1. hydrolytic cleavage of the germanium–silicon bond of the SiGe model compound GeH<sub>2</sub>(SiH<sub>3</sub>)-SiH<sub>3</sub> by H2O in an aqueous medium, no further explicit waters, etchant at 1 mol/L, direct path with no adduct: PBE0-D3(BJ)/SMD//B3LYP-D4 (remark: this method missed its lab check) ΔG(separated reactants → reactant complex) at 25 °C 8.7 kJ mol⁻¹, transition-state free energy relative to infinitely separated reactants at 25 °C (Ge–O bond forms as Ge–Si bond breaks, with H transfer) 209.9 kJ mol⁻¹, product-complex free energy at 25 °C, referenced to the free reactants 34.3 kJ mol⁻¹
2. aqueous cleavage of the Ti-N bond of Ti(OOH)(OH)2-NHTi(OH)3 (a cluster model of titanium nitride in peroxide) by HF2⁻, 3 further explicit waters, etchant at 1 mol/L, a path on which the metal first binds the new group: ωB97M-V/SMD//B3LYP-D4 (remark: this method missed its lab check; includes the metal's uptake of water; the metal may hold too few waters; forms with a further bridge, which can be much lower, were left out) ΔG(separated reactants → reactant complex) at 25 °C -8.4 kJ mol⁻¹, G(TS1) − G(separated reactants) for Ti–F formation at 25 °C -1.3 kJ mol⁻¹, Gibbs free energy change from the separated reactants to the bond-intact intermediate bearing a new non-water ligand on the metal center at 25 °C -49.4 kJ mol⁻¹, product-complex free energy at 25 °C, referenced to the free reactants -116.7 kJ mol⁻¹
3. breaking of the Al-As bond in a cluster model of AlAs, Al(OH)<sub>2</sub>(H<sub>2</sub>O)-AsH<sub>2</sub>, on reaction with HBr in the aqueous phase, 3 further explicit waters, etchant at 1 mol/L, its parts already together, direct path with no adduct: LC-ωPBE-D3(BJ)/SMD//B3LYP-D4 (remark: this method missed its lab check; includes the metal's uptake of water; the metal may hold too few waters) ΔG(separated reactants → reactant complex) at 25 °C -24.4 kJ mol⁻¹, G(TS1) − G(separated reactants) for H transfer at 25 °C 15.7 kJ mol⁻¹, G(intermediate) − G(separated reactants) at 25 °C (bond intact, no new metal-bound group other than water) -71.6 kJ mol⁻¹, ΔG(TS2) relative to separated reactants at 25 °C, Al–Br forms and Al–As breaks -38.3 kJ mol⁻¹, product-complex free energy at 25 °C, referenced to the free reactants -84.0 kJ mol⁻¹
4. the aqueous cleavage of the Sn-O bond of Sn(OH)3-OSn(OH)3 (a cluster model of SnO2) by H3PO4, 1 further explicit water, etchant at 1 mol/L, a path on which the metal first binds the new group: ωB97M-V/C-PCM//B3LYP-D4 (remark: this method missed its lab check; includes the metal's uptake of water; the metal may hold too few waters; forms with a further bridge, which can be much lower, were left out) ΔG(separated reactants → reactant complex) at 25 °C -13.8 kJ mol⁻¹, free energy of intermediate 1 (bond not yet cleaved, new ligand other than water bound to the metal) at 25 °C with respect to the separated reactants -85.1 kJ mol⁻¹, G(TS2) − G(separated reactants) for H transfer at 25 °C -47.9 kJ mol⁻¹, Gibbs energy of the 2nd intermediate with respect to the infinitely separated reactants at 25 °C (bond retained, new group other than water coordinated to the metal) -64.7 kJ mol⁻¹, product-complex free energy at 25 °C, referenced to the free reactants -14.1 kJ mol⁻¹
5. rupture of the B-O bond in the BSG cluster model B(OH)F-OSi(OH)<sub>3</sub> by HF with H<sub>3</sub>PO<sub>4</sub> (aq), 3 further explicit waters, etchant at 1 mol/L, its parts already together, associative path: ωB97M-V/C-PCM//B3LYP-D4 (remark: this method missed its lab check) ΔG(separated reactants → reactant complex) at 25 °C 23.8 kJ mol⁻¹, free energy of TS1 (B–F formation with H transfer) relative to the isolated reactants at 25 °C 32.3 kJ mol⁻¹, G<sub>rel</sub> of the 1st intermediate (adduct, T = 25 °C, referenced to separated reactants) 0.8 kJ mol⁻¹, ΔG(separated reactants → TS2) at 25 °C with 2 H transfers in TS2 33.0 kJ mol⁻¹, G<sub>rel</sub> of intermediate 2 (adduct, 25 °C, reference: reactants at infinite separation) -12.7 kJ mol⁻¹, product-complex free energy at 25 °C, referenced to the free reactants -8.4 kJ mol⁻¹
6. the aqueous cleavage of the Ti-N bond of TiF3-NH2 (a cluster model of the oxidised surface of a nitride of Ti) by HF, 3 further explicit waters, etchant at 1 mol/L, a path on which the metal first binds the new group: r2SCAN-D4/SMD//B3LYP-D4 (remark: this method missed its lab check; includes the metal's uptake of water; the metal may hold too few waters) ΔG(separated reactants → reactant complex) at 25 °C -100.8 kJ mol⁻¹, free energy of TS1 (Ti–F formation with H transfer) relative to the isolated reactants at 25 °C -70.7 kJ mol⁻¹, Gibbs free energy change from the separated reactants to the bond-intact intermediate bearing a new non-water ligand on the metal center at 25 °C -137.5 kJ mol⁻¹, Gibbs energy of the Ti–N cleavage transition state (TS2) at 25 °C measured from the reactants at infinite separation -77.3 kJ mol⁻¹, product-complex free energy at 25 °C, referenced to the free reactants -146.7 kJ mol⁻¹
7. aqueous cleavage of the Si-O bond of Si-OH at a corner of the cage Si4O6, whose other corners bear H (a cluster model of SiO2) by OH⁻, 3 further explicit waters, etchant at 1 mol/L, associative path: r2SCAN-D4/SMD//B3LYP-D4 (remark: this method missed its lab check) ΔG(separated reactants → reactant complex) at 25 °C -36.8 kJ mol⁻¹, free energy of TS1 with respect to the isolated reactants at 25 °C (Si–O formation with 2 H transfers) 22.6 kJ mol⁻¹, G<sub>rel</sub> of the 1st intermediate (adduct, T = 25 °C, referenced to separated reactants) -26.4 kJ mol⁻¹, G<sub>rel</sub> of TS2 (Si–O forming, 2 × H transfer, 25 °C, zero at isolated reactants) 12.3 kJ mol⁻¹, G<sub>rel</sub> of intermediate 2 (adduct, 25 °C, reference: reactants at infinite separation) -9.0 kJ mol⁻¹, ΔG(separated reactants → Si-O cleavage TS3) at 25 °C -6.1 kJ mol⁻¹
8. the aqueous cleavage of the Ti-O bond of Ti(OH)3-OTi(OH)3 (a cluster model of TiO2) by NH2OH (by its O), 3 further explicit waters, etchant at 1 mol/L, a path on which the metal first binds the new group: ωB97M-V/SMD//B3LYP-D4 (remark: this method missed its lab check; includes the metal's uptake of water; the metal may hold too few waters; forms with a further bridge, which can be much lower, were left out) ΔG(separated reactants → reactant complex) at 25 °C 8.1 kJ mol⁻¹, free energy of TS1 (Ti–O formation with H transfer) relative to the isolated reactants at 25 °C 12.2 kJ mol⁻¹, Gibbs free energy change from the separated reactants to the bond-intact intermediate bearing a new non-water ligand on the metal center at 25 °C -14.6 kJ mol⁻¹, Gibbs energy of the Ti–O cleavage transition state (TS2) at 25 °C measured from the reactants at infinite separation 26.1 kJ mol⁻¹, product-complex free energy at 25 °C, referenced to the free reactants 10.8 kJ mol⁻¹
9. aqueous cleavage of the Si-N bond of SiCl(OH)2-NHSiH3 (a cluster model of nitride with leftover Cl) by H2F3⁻, 3 further explicit waters, etchant at 1 mol/L, associative path: LC-ωPBE-D3(BJ)/SMD//B3LYP-D4 (remark: this method missed its lab check) ΔG(separated reactants → reactant complex) at 25 °C 12.9 kJ mol⁻¹, free energy of TS1 (Si–F formation with H transfer) relative to the isolated reactants at 25 °C 41.0 kJ mol⁻¹, G<sub>rel</sub> of the 1st intermediate (adduct, T = 25 °C, referenced to separated reactants) 9.7 kJ mol⁻¹, G(TS2) − G(separated reactants) for H transfer at 25 °C 22.0 kJ mol⁻¹, G<sub>rel</sub> of intermediate 2 (adduct, 25 °C, reference: reactants at infinite separation) -8.3 kJ mol⁻¹, ΔG(separated reactants → Si-N cleavage TS3) at 25 °C 5.2 kJ mol⁻¹
10. the aqueous cleavage of the Ge-O bond of Ge(OH)3-OGe(OH)3 (a cluster model of GeO2) by HF, 6 further explicit waters, etchant at 1 mol/L, associative path: ωB97M-V/C-PCM//B3LYP-D4 (remark: this method missed its lab check) ΔG(separated reactants → reactant complex) at 25 °C 22.5 kJ mol⁻¹, G(TS1) − G(separated reactants) for Ge–F formation at 25 °C 21.3 kJ mol⁻¹, G<sub>rel</sub> of the 1st intermediate (adduct, T = 25 °C, referenced to separated reactants) 7.4 kJ mol⁻¹, G(TS2) − G(separated reactants) for H transfer at 25 °C 12.2 kJ mol⁻¹, G<sub>rel</sub> of intermediate 2 (adduct, 25 °C, reference: reactants at infinite separation) 8.4 kJ mol⁻¹, ΔG(separated reactants → Ge-O cleavage TS3) at 25 °C 11.9 kJ mol⁻¹
11. Si–O bond-breaking reaction of the SiO<sub>2</sub> model cluster Si(OSiH<sub>3</sub>)(OH)<sub>2</sub>-OH with HF and HCl in water, 3 further explicit waters, etchant at 1 mol/L, its parts already together, associative path: LC-ωPBE-D3(BJ)/SMD//B3LYP-D4 (remark: this method missed its lab check) ΔG(separated reactants → reactant complex) at 25 °C 16.1 kJ mol⁻¹, free energy of TS1 with respect to the isolated reactants at 25 °C (Si–F formation with 3 H transfers) 60.3 kJ mol⁻¹, G<sub>rel</sub> of the 1st intermediate (adduct, T = 25 °C, referenced to separated reactants) 23.4 kJ mol⁻¹, G<sub>rel</sub> of intermediate 2 (adduct, 25 °C, reference: reactants at infinite separation) 21.8 kJ mol⁻¹, Gibbs energy of the Si–O cleavage transition state (TS2) at 25 °C measured from the reactants at infinite separation 28.1 kJ mol⁻¹, product-complex free energy at 25 °C, referenced to the free reactants -5.9 kJ mol⁻¹
12. aqueous cleavage of the Si-C bond of Si(OH)3-CH2SiH3 (a cluster model of SiC or SiCO) by HF with H3O⁺, 3 further explicit waters, etchant at 1 mol/L, its parts already together, dissociative path: ωB97M-V/SMD//B3LYP-D4 (remark: this method missed its lab check) ΔG(separated reactants → reactant complex) at 25 °C 20.6 kJ mol⁻¹
13. the aqueous cleavage of the W-O bond of WO2(OH)-OWO2OH (a cluster model of WO3) by HF2⁻, 1 further explicit water, etchant at 1 mol/L, a path on which the metal first binds the new group: ωB97M-V/SMD//B3LYP-D4 (remark: this method missed its lab check; includes the metal's uptake of water; the metal may hold too few waters; with so few waters the separated reactants lie too high, so the etchant seems too reactive; forms with a further bridge, which can be much lower, were left out) ΔG(separated reactants → reactant complex) at 25 °C -16.3 kJ mol⁻¹, free energy of intermediate 1 (bond not yet cleaved, new ligand other than water bound to the metal) at 25 °C with respect to the separated reactants -59.7 kJ mol⁻¹, relative Gibbs energy of TS2 (W-F formation and H transfer, 25 °C, separated reactants = 0) -29.2 kJ mol⁻¹, Gibbs energy of the 2nd intermediate with respect to the infinitely separated reactants at 25 °C (bond retained, new group other than water coordinated to the metal) -85.0 kJ mol⁻¹, ΔG(separated reactants → W-O cleavage TS3) at 25 °C -46.5 kJ mol⁻¹, product-complex free energy at 25 °C, referenced to the free reactants -65.7 kJ mol⁻¹
14. Si nitride Si-N bond cleavage by HF<sub>2</sub>⁻ (SiF<sub>3</sub>-N(SiH<sub>3</sub>)<sub>2</sub> cluster, aqueous phase), no further explicit waters, etchant at 1 mol/L, associative path: PBE0-D3(BJ)/SMD//B3LYP-D4 (remark: this method missed its lab check; with so few waters the separated reactants lie too high, so the etchant seems too reactive) ΔG(separated reactants → reactant complex) at 25 °C 28.2 kJ mol⁻¹, G<sub>rel</sub> of the 1st intermediate (adduct, T = 25 °C, referenced to separated reactants) -25.4 kJ mol⁻¹, relative Gibbs energy of TS2 (Si-F formation and H transfer, 25 °C, separated reactants = 0) 26.1 kJ mol⁻¹, G<sub>rel</sub> of intermediate 2 (adduct, 25 °C, reference: reactants at infinite separation) -65.4 kJ mol⁻¹, ΔG(separated reactants → Si-N cleavage TS3) at 25 °C -57.6 kJ mol⁻¹, product-complex free energy at 25 °C, referenced to the free reactants -72.2 kJ mol⁻¹
15. reaction Si(C<sub>2</sub>H<sub>5</sub>)(CH<sub>3</sub>)<sub>2</sub>-OSiH<sub>3</sub> + OH⁻ (aqueous Si–O cleavage, cluster model for silylated oxides or low-k films), 3 further explicit waters, etchant at 1 mol/L, associative path: ωB97M-V/C-PCM//B3LYP-D4 (remark: this method missed its lab check) ΔG(separated reactants → reactant complex) at 25 °C 38.7 kJ mol⁻¹, G(TS1) − G(separated reactants) for Si–O formation at 25 °C 68.5 kJ mol⁻¹, G(adduct intermediate) − G(separated reactants) at 25 °C 63.8 kJ mol⁻¹, Gibbs energy of the Si–O cleavage transition state (TS2) at 25 °C measured from the reactants at infinite separation 67.6 kJ mol⁻¹, product-complex free energy at 25 °C, referenced to the free reactants 5.2 kJ mol⁻¹
16. H<sub>2</sub>O<sub>2</sub>-driven aqueous oxidation of the Si-C bond of the cluster SiF<sub>3</sub>-CH<sub>2</sub>SiH<sub>3</sub>, modelling SiC or SiCO, 3 further explicit waters, etchant at 1 mol/L, multistep oxidation: ωB97M-V/SMD//B3LYP-D4 (remark: this method missed its lab check) ΔG(separated reactants → reactant complex) at 25 °C 31.3 kJ mol⁻¹, G(adduct intermediate) − G(separated reactants) at 25 °C 50.7 kJ mol⁻¹, product-complex free energy at 25 °C, referenced to the free reactants -281.1 kJ mol⁻¹